[optPBE-vdW] tetragonal Al5Ni3Pt2 (P4/mmm): density of states N(E) averaged over approximately EF ± 0.2 eV = 0.382 states/eV per atom
[HSE] tetragonal AuPd4Nb5(110) (P4/mmm), 7.9 Å slab (remark: doubtful: it includes the strain energy of another functional's geometry): E_surf = 2.22 J m-2
[HSE] trigonal ordered Cd0.5Hg0.5S0.5Se0.5 (P3m1), neutral vacancy on the mercury sublattice (VHg) (next to 3 S and 1 Se), 36 atoms per supercell, pure elements as reference (remark: doubtful: it includes the strain energy of another functional's geometry): E_f = 3.28 eV
[PET-OMat-S (machine-learned potential)] tetragonal CoNbC2 (P4/mmm): atomic volume = 10.1 A^3/atom
[TASK] cubic AuMg3N (Pm-3m): density of states N(E) averaged over approximately EF ± 0.4 eV = 0.277 states/eV per atom
[HSE] orthorhombic GaCo2Y2(100) (Cmmm), 7.4 Å slab (remark: doubtful: it includes the strain energy of another functional's geometry): E_surf = 1.27 J m-2
[r²SCAN] tetragonal Y3Si2 (P4/mbm): enthalpy of formation = -0.80 eV/atom
[mBEEF] tetragonal Cr3Si4(110) (I4/mmm), 8.5 Å slab: density of states N(E) averaged over approximately EF ± 0.2 eV = 0.460 states/eV per atom
[vdW-DF2] BaPdZnSb2 (P4/nmm), (110) surface, 9.5 Å film: calculated band-gap energy = 0.00 eV
[LDA+U] triclinic CrTlBF6 (P1): total magnetic moment per atom = 0.44 Bohr magnetons per atom
[GGA-PBEsol] triclinic AlGaMgS3Te (P1): calculated band-gap energy = 2.20 eV
[GGA-PBEsol] tetragonal Al2PdPtLa (P4/nmm), neutral vacancy on the platinum sublattice (VPt), 30-site supercell: density of states N(E) averaged over approximately EF ± 0.4 eV = 0.718 states/eV per atom
[r²SCAN+SOC] SrMgLaIn (P4mm), (110) surface, 13.9 Å film (remark: doubtful: it includes the strain energy of another functional's geometry): E_surf = 0.66 J m-2
[r²SCAN+rVV10] monoclinic FeRuSr2O6 (C2/m), neutral vacancy on the ruthenium sublattice (VRu), 40 atoms per supercell, pure elements as reference (remark: doubtful: it includes the strain energy of another functional's geometry): E_f = 5.25 eV
[r²SCAN] BaAl (R-3m): calculated gap between the highest occupied and lowest unoccupied levels = 0.000 eV
[GGA-PBEsol] ScFe4As2 (P42/mnm), (100) surface, 6.9 Å film: calculated band-gap energy = 0.00 eV